Sr$_{6}$AlFeO$_{2}$ (space group Fm$\bar{3}$m, #225), [111] axis strained uniaxially by -0.5%; BEEF-vdW; DOS near E$_{F}$ (about ±0.2 eV): 1.000 states/eV per atom; spin polarization near the Fermi level: -87.95 %; maximum atom-resolved spin moment: 2.816 μB
VFeBi (space group P6$_{3}$/mmc, #194); GGA-PBEsol; ΔH$_{f}$: 0.4 eV per atom
NaScS$_{2}$ (space group R3m, #160); GGA-PBEsol; static relative permittivity: 16
tetragonal SrCuO$_{2}$; MACE-MPA-0 (machine-learned potential); minimum optical phonon frequency ω$_{min}$ at the Γ point (imaginary modes negative): 134.0 cm⁻¹